First-principles data

According to r2SCAN, diffusion of the pair of substitutional S and a vacancy on Rh sites along the Σ5 (310)[001] symmetric tilt grain boundary in CsCl-type RhAl (remark: not checked against measurements) has a defect segregation energy, E$_{seg}$, from the RhAl bulk to the boundary (negative for attraction) of -2.56 eV. According to r2SCAN, an O atom (bonded to 2 In and 2 Zn; 3.18 Å from the defect) at an O vacancy (charge +2; the missing O was bonded to 2 In and 2 Zn; nearest metals In at 2.2 Å, Zn at 2.5 Å, Zn at 2.5 Å, Zn at 2.9 Å and Zn at 3.2 Å) in amorphous phase of In-Ga-Zn-O with 5:1:6 cation stoichiometry (remark: such values missed their lab check; a learned potential made the glass; includes a lasting rearrangement of the glass) has an electric quadrupole coupling constant C_Q of the O-17 nucleus of -2.43 MHz and a η$_{Q}$ of 0.66. According to r²SCAN on HSE06 geometries, the complex formed by magnesium on the silicon site and magnesium on the silicon site in 4H-carborundum in P6$_{3}$mc (4H polytype, charge +1, spin 5/2, on the hexagonal site of Si and the quasi-cubic site of Si, about Cs symmetry, nucleus: Si with 4 C at 1.84 to 1.88 Å, 3.89 Å from the atom with the most spin, mean of 2 alike) (remark: the isotropic part lacks core polarization) has an isotropic hyperfine interaction with the ²⁹Si nucleus of 9.53 MHz and a ²⁹Si anisotropic HFCC A$_{aniso}$ (A∥ = A$_{iso}$ + 2A_aniso) of -0.18 MHz. At the r²SCAN+rVV10 level, the band of the bend of OH bonded to two Hf (the 3rd highest in wavenumber of 6 such; one mode per cell) at the reacting site before the step O-H* + O-HfCl3* → (O)2HfCl2* + HCl (earlier: HfCl4 binds at O-H and loses Cl as HCl) on OH-terminated amorphous HfO$_{2}$ (6.7 OH nm⁻²) (1.2 nm² cell) (remark: such values missed their lab check in r2SCAN+rVV10; one small patch, and a learned potential made the glass) shows a band position (harmonic approximation) of 882 cm^-1 and a harmonic frequency with H replaced by D of 681 cm^-1. At the LC-ωPBE-D3(BJ)/SMD//B3LYP-D4 level, the aqueous-phase H$_{2}$O$_{2}$/NH$_{3}$ oxidation of the Si–Si bond in a Si(SiH$_{3}$)$_{3}$-SiH$_{3}$ cluster representing silicon (3 further explicit waters, etchant at 1 mol/L, its parts already together, multistep oxidation) (remark: this method missed its lab check; the vibrations don't confirm a saddle) shows a relative Gibbs energy of TS1 (Si-O formation, 25 °C, separated reactants taken as zero) of 64.7 kJ mol⁻¹. According to rev-vdW-DF2, the band of the C-C stretch of CH bonded to two C and Zr (the lower in wavenumber of 2 such; one mode per cell) at the reacting site after the step O-SiMe3* + ZrCp(NMe2)3 → O-Zr(C5H5)(NMe2)2* + SiMe3(NMe2) (earlier: SiMe3(NMe2) binds at O-H and loses NMe2 as HNMe2) on α-cristobalite SiO$_{2}$(101) surface with 4.9 single silanol groups per nm² (1.6 nm² cell) (remark: the product may have lower forms) has a bond length averaged over the stretching bonds of 1.421 angstrom. At the r²SCAN on HSE06 geometries level, the complex formed by germanium on the gallium site and the nitrogen self-interstitial in wurtzite gallium mononitride in P6$_{3}$mc (charge +1, spin 1/2, about C1 symmetry, nucleus: Ge with 4 N at 1.80 to 1.88 Å, part of the defect, 2.66 Å from the atom with the most spin) (remark: the isotropic part lacks core polarization) shows an a$_{iso}$(⁷³Ge) of -22.8 MHz and an anisotropic ⁷³Ge hyperfine coupling constant b (A∥ = a + 2b) of -2.61 MHz. At the CCSD(T)//ωB97X-D3(BJ) level, the bimolecular oxidative-addition reaction between RhCl(PF3)(g) and CH3OH(g) producing RhH(CH3O)Cl(PF3)(g) (remark: the same calculation in ωB97M-V missed its lab check on activation energies; its basis overbinds saddles with such heavy atoms, so the barrier is probably too low) shows an enthalpy barrier at 298 K with respect to the free reactants on the triplet potential energy surface of 109.2 kJ mol⁻¹. According to HSE06, interstitial O near the interface of amorphous HfO2 on amorphous InGaZn4O7 (0.5 Å into the amorphous InGaZn4O7 from interface 1, bonded to 1 Ga + 1 In + 2 Zn at charge 0, bonded to 1 Ga + 1 In + 2 Zn at charge -2) (remark: one site in one model; the defect moves or rebonds away from this site) has a net magnetic moment (spin only) in charge state -1 of 1 μ_B, a distance from the O atom to its nearest bonded neighbor, Ga, in the -1 charge state of 1.943 angstrom, an IAO-based partial atomic charge on O at total charge -1 of -1.04 e and a max. Hirshfeld spin per atom (O, q = -1) of 0.56 μ_B. At the HSE06 ΔSCF on r²SCAN+rVV10 geometries level, an F atom (bonded to Mo, and to In of the surface; one of 2 alike) of intact adsorbed MoF6 on adsorbate-free In$_{2}$O$_{3}$(111) in the bixbyite structure (coverage 0.56 per nm²) (remark: not checked against measurements; partly dissociated, with a bond stretched by over 18%; at best metastable, as a reacted form is lower; a bond of the surface opens) shows a ΔBE(F 1s) vs. F bonded to Mo in MoF$_{6}$(g) of -4.20 eV. At the LDA level, polar orthorhombic (Pca21) ZrO$_{2}$ with V on 6.25% of the cation sites and N on 3.12% of the anion sites (stress-free, one quasi-random Zr30V2O62N2 cell, single domain, axis 1 the long one and 3 along the polarization as counted from fluorite) (remark: not checked against measurements) shows a stiffness matrix element C44 of 76 GPa, a stiffness matrix element C55 of 67 GPa and a stiffness matrix element C66 of 115 GPa. According to DD-PBE0 on HSE06 geometries, the complex formed by gold at a substitutional site and chromium at an interstitial site in diamond cubic elemental silicon (charge 0, spin 3/2, about C3v symmetry, nucleus: Si with 4 Si at 2.32 to 2.36 Å, 6.0 Å from the atom with the most spin, mean of 3 alike) (remark: may be spin-contaminated; sensitive to the k-mesh; the isotropic part lacks core polarization) has an isotropic hyperfine interaction with the ²⁹Si nucleus of 2.65 MHz and a ²⁹Si anisotropic HFCC A$_{aniso}$ (A∥ = A$_{iso}$ + 2A_aniso) of 0.64 MHz. According to r2SCAN, an O atom (bonded to 2 In and 2 Zn; 2.89 Å from the defect) at an O vacancy (charge 0; the missing O was bonded to 1 In and 2 Zn; nearest metals Zn at 1.4 Å, Zn at 1.7 Å, In at 1.9 Å, Zn at 3.4 Å and Zn at 3.5 Å) in amorphous In-Zn oxide (In:Zn = 1:1) (remark: such values missed their lab check; a learned potential made the glass; the sign means little, as η is near 1) has an electric quadrupole coupling constant C_Q of the O-17 nucleus of 1.13 MHz and a η$_{Q}$ of 0.92. At the RPBE on r²SCAN geometries level, Ca migration by the vacancy mechanism in WSi2 in I4/mmm (on Si's site, paired with a vacancy of Si, rich limits set by the pure elements or spontaneous vacancies, ignoring other compounds) (remark: the same calculation in r2SCAN missed its lab check; may not be converged with the cell's size; diffusion in real samples may be far faster) shows a W-rich activation energy for diffusion via equilibrium vacancies of 1.87 eV and a Si-rich activation energy for diffusion via equilibrium vacancies of 2.33 eV. At the harmonic transition-state theory on optB88-vdW//rev-vdW-DF2 level, the reaction cyclo[CCHCHCHCH]* → cyclo[CCCHCHCH]* + H* on Mo/N-terminated β-Mo2N(001) (remark: the same calculation in rev-vdW-DF2 missed its lab check on barriers) shows a log10(k$_{1}$/s⁻¹), forward step, T = 200 °C of 8.1, a log10(k$_{1}$/s⁻¹), forward step, T = 300 °C of 9.1, a log10(k$_{1}$/s⁻¹), forward step, T = 400 °C of 9.7 and a base-10 logarithm of the per-site reverse rate constant in s⁻¹ at 300 °C and unit coverages of 7.4. At the r²SCAN with a full core hole level, an O atom (neighbours Ga at 1.85 Å (which has 4 O), Ga at 1.87 Å (4 O), Zn at 1.94 Å (3 O); 2.62 Å from the defect) at an O vacancy (charge 0; the missing O was bonded to 2 In, 1 Ga and 1 Zn; nearest metals Zn at 1.7 Å, In at 2.1 Å, In at 2.1 Å, Ga at 2.5 Å and In at 3.3 Å) in amorphous In-Ga-Zn oxide (In:Ga:Zn = 1:2:1) (1 eV broadening, energy scale calibrated to ZnO's measured peak) (remark: not checked against measurements; a learned potential made the glass) shows a maximum cross-section σ$_{max}$ of the 1st of 4 O K-edge absorption peaks of 1.06 Mb, a X-ray absorption cross-section σ at the 2nd of 4 O K-edge peaks of 1.09 Mb, an O K-edge XANES peak cross-section (peak 3 of 4) of 0.36 Mb and an oxygen K-edge X-ray absorption cross section at peak 4 of 4 of 0.43 Mb. At the HISS level, an As vacancy near the heterointerface of Al$_{0.25}$Ga$_{0.75}$As grown pseudomorphically on GaAs(001) (7.8 Å into the Al0.25Ga0.75As from interface 2, at a site bonded to 1 Al + 3 Ga) (remark: one site in one model; shallow levels aren't counted) shows a thermodynamically stable charge state for E$_{F}$ at the GaAs valence band maximum of 3 e and a thermodynamically stable charge state at E$_{F}$ = E$_{CBM}$ in GaAs of -3 e. According to LAK on r²SCAN geometries, an O atom (bonded to 2 In and 1 Ga; 1.70 Å from the defect) at interstitial H (charge -1; as a hydroxyl; nearest metals Ga at 2.5 Å, In at 2.7 Å, In at 2.8 Å, In at 3.0 Å and Ga at 3.0 Å) in amorphous In-Ga-Zn oxide (In:Ga:Zn = 2:3:1) (remark: such values missed their lab check; a learned potential made the glass; it may ionize in a larger cell; metals trap two of the electrons, and in HSE06 such forms are almost never as stable as charge +1) has an electric quadrupole coupling constant C_Q of the O-17 nucleus of -3.00 MHz. At the PBE0-D3(BJ)/SMD//B3LYP-D4 level, the aqueous cleavage of the In-O bond of InF2(H2O)-OIn(OH)2(H2O) (a cluster model of In2O3) by H2O2 (keeping its O-O bond) (3 further explicit waters, etchant at 1 mol/L, a path on which the metal first binds the new group) (remark: this method missed its lab check; includes the metal's uptake of water; the metal may hold too few waters; forms with a further bridge, which can be much lower, were left out) shows a free energy of the pre-reaction complex with respect to the isolated reactants at 25 °C of -56.1 kJ mol⁻¹, a relative Gibbs energy of TS1 (In-O formation, 25 °C, separated reactants taken as zero) of -28.1 kJ mol⁻¹, a free energy of intermediate 1 (bond not yet cleaved, new ligand other than water bound to the metal) at 25 °C with respect to the separated reactants of -52.5 kJ mol⁻¹, a ΔG(IM2) relative to isolated reactants (bond unbroken, new metal-bound group other than H₂O, T = 25 °C) of -50.7 kJ mol⁻¹ and a ΔG$_{PC}$ relative to isolated reactants (T = 25 °C) of -31.3 kJ mol⁻¹. At the HSE06 ΔSCF on r²SCAN+rVV10 geometries level, a C atom (bonded to 2 H, C and Ga; one of 2 alike) of intact adsorbed GaEt3 on bare (0001)-oriented β-Si$_{3}$N$_{4}$ surface (coverage 0.67 per nm²) (remark: not checked against measurements; the surface is metastable, as it has a lower form; partly dissociated, with a bond stretched by over 18%; at best metastable, as a reacted form is lower) shows a ΔBE(C 1s) relative to C bonded to 2 H, C and Ga in gaseous GaEt3 of 0.35 eV. At the DD-PBE0 on HSE06 geometries level, Al on Hf's site next to Ta on Hf's site in HfZrO4 in Pc (polar orthorhombic phase, Hf and Zr in alternate (001) planes, charge +1, spin 1/2, about C1 symmetry, nucleus: Hf with 7 O at 2.02 to 2.47 Å, 2.47 Å from the atom with the most spin) (remark: the isotropic part lacks core polarization) shows a ¹⁷⁷Hf isotropic hyperfine parameter a$_{iso}$ of -8.96 MHz and a ¹⁷⁷Hf anisotropic hyperfine parameter b (A∥ = a + 2b) of 0.29 MHz. At the r2SCAN level, a Ga atom (bonded to 4 O; 3.70 Å from the defect) at an O vacancy holding two H (charge +2; as one H on metal and a hydroxyl; the missing O was bonded to 2 In and 2 Ga; nearest metals Ga at 1.8 Å, In at 2.4 Å, Ga at 2.4 Å, In at 2.4 Å and Ga at 3.4 Å) in amorphous In-Ga oxide (In:Ga = 3:1) (remark: such values missed their lab check; a learned potential made the glass) shows a ⁷¹Ga quadrupolar coupling constant C_Q of -12.5 MHz and a η$_{Q}$ of 0.52. At the r²SCAN on r²SCAN+rVV10 geometries level, a Ru atom (bonded to 8 C, and to Si and Ge of the surface) of intact adsorbed RuCp2 on (100)-oriented Si$_{0.5}$Ge$_{0.5}$ with a bare surface (tilted dimers, p(2×2) superstructure) (coverage 0.82 per nm²) (remark: one random arrangement of the alloy; partly dissociated, with a bond stretched by over 18%) shows a net Bader charge of the ruthenium atom in the ground state of 0.28 e, a Ru Bader charge (core-hole state, incl. hole charge) of -0.03 e and a ΔN$_{Bader}$ of the adsorbate (core-hole state minus ground state, overestimates charge transfer) of 0.65. At the HSE06 level, the complex formed by silicon on the aluminum site and zirconium on the aluminum site in wurtzite aluminium nitride (charge +1, spin 1/2, about C1 symmetry, nucleus: Al with 4 N at 1.86 to 1.95 Å, 3.27 Å from the atom with the most spin) (remark: the isotropic part lacks core polarization) shows a smallest-magnitude principal value of the ²⁷Al hyperfine tensor of 11.0 MHz, an intermediate-magnitude principal value of the ²⁷Al hyperfine tensor of 11.8 MHz and an aluminum-27 A-tensor principal value with the largest magnitude of 15.7 MHz. At the HISS level, lithium on the aluminum site in alpha-aluminum(III) oxide in R-3c (net spin 2 μB at charge +2 and 1 μB at charge +1) (remark: this method missed its lab check) shows a (2+/+) double donor level above the valence band of 0.75 eV and a (2+/+) double donor level below the conduction band of 8.69 eV. According to r²SCAN with half a core hole, an O atom (of a hydroxyl; neighbours Zn at 2.04 Å (which has 4 O), Zn at 2.05 Å (4 O), In at 2.14 Å (5 O); H at 0.979 Å; 0.98 Å from the defect) at interstitial H (charge +1; as a hydroxyl; nearest metals In at 2.5 Å, Zn at 2.5 Å, Zn at 2.6 Å, Zn at 2.8 Å and Zn at 2.8 Å) in amorphous indium-zinc oxide (1:5 In:Zn) (remark: such values missed their lab check; a learned potential made the glass; includes a lasting rearrangement of the glass) has a shift in the O K-edge absorption threshold with respect to the same atom without the defect of 2.16 eV and a centre-of-gravity shift of the O K-edge absorption spectrum with respect to the same atom in the defect-free cell of 1.64 eV. According to optB88-vdW on rev-vdW-DF2 geometries, an ordered monolayer of the carboxylic acid C12H22O2 (R-COOH → RCOO* + ½ H2, R = undec-10-enyl) on clean Ag(111) (4.63 molecules per nm², 1 per cell) (remark: not checked against measurements; noisy by about 0.05 eV) has a Φ$_{bare}$ of 4.80 eV. According to rev-vdW-DF2, Hf(HCl)(NH)Cl adsorbed on HfN(100) exposing both Hf and N atoms has a net Bader charge of the adsorbate of -0.58 e, an adsorption-induced work function change at a coverage of one adsorbate per 1.03 nm² of 0.05 eV and a highest harmonic wavenumber of the adsorbate of 3436 cm^-1. According to HSE06 on r²SCAN geometries, an In atom (bonded to 6 O; 3.91 Å from the defect) at interstitial H (charge -1; as H on metal; nearest metals Zn at 1.6 Å, In at 1.9 Å, In at 3.1 Å, In at 3.3 Å and Zn at 3.5 Å) in amorphous In-Ga-Zn oxide (In:Ga:Zn = 2:1:3) (remark: such values missed their lab check, which had only other elements; a learned potential made the glass; usually not the lowest form at this charge; the sign means little, as η is near 1) has a ¹¹⁵In quadrupolar coupling constant C_Q of -200 MHz. At the RPBE on r²SCAN geometries level, germanium diffusion by exchange with a vacancy in MoC (molybdenum monocarbide) in P-6m2 (on Mo's site, paired with a vacancy of Mo) (remark: not checked against measurements; activation energies built on it missed their lab check) shows a migration barrier within the (001) plane of 2.71 eV, an upper limit on the migration energy for diffusion in all three dimensions of 3.26 eV and a highest saddle-point energy for solute jumps, relative to the most stable solute–vacancy pair of 0.40 eV. At the r²SCAN+rVV10//rev-vdW-DF2 level, atomically adsorbed chlorine on O-covered Mo$_{3}$Si(110) (Si-terminated, initial O coverage 11.8 per nm²) (1.35 nm² cell) (remark: the same calculation in rev-vdW-DF2 missed its lab check on clean surfaces; the surface itself rearranges; the layer has a lower arrangement that the search missed) shows an adsorption energy (negative values indicate binding) of -3.54 eV. According to ωB97M-V/SMD//B3LYP-D4 with no outer waters, VCl$_{2}$(OH)$_{2}$(H$_{2}$O)$_{2}$⁻ (aq) (octahedral, triplet) has a q$_{IAO}$(V) of 1.30 e, a mean q$_{IAO}$ per Cl ligand of -0.72 e, a mean IAO fragment charge per aquo ligand of 0.12 e, a mean q$_{IAO}$ per OH ligand of -0.55 e, an IAO partial charge of the most positively charged hydrogen atom of 0.428 e and a spin population at the V center of 1.99.